1. InGaSb2Se2 (Pm): HSE06+D3(BJ) mixing energy relative to InSbSe and GaSbSe in the Pm structure 8.612 meV per atom